* CaGeNiSi2 (I4mm, tetragonal): PBEsol (remark: without LO-TO splitting) highest Γ-point phonon frequency 363 cm^-1